DFT-HSE06 run on MgIn2SeS3 in P1 (remark: doubtful: it includes the strain energy of another functional's geometry) finished: formation energy referenced to the I-4 phases of MgIn2Se4 and MgIn2S4 = 1.705 meV per atom